Simulation summary

We ran SCAN0 on a neutral vacancy on the Cd sublattice (V_Cd) (site 4 of 7) in monoclinic Cd7SSe2Te4 in Cm (28-site supercell) and found that its computed gap between filled and empty levels is 0.000 eV.